Computed values

Hf3Zr3O2 (P1); MS-PBEl (remark: doubtful: it includes the strain energy of another functional's geometry); energy of mixing from Zr3O and Hf3O in the R-3c structure: 2.944 meV/atom